| Crystal | Space group | Functional | Remark | Mixing energy relative to VO2 and WO2 in the P42/mnm structure [meV per atom] |
|---|---|---|---|---|
| O8 V1 W3 | Immm, orthorhombic | r2SCAN-L | doubtful: it includes the strain energy of another functional's geometry | -46.12 |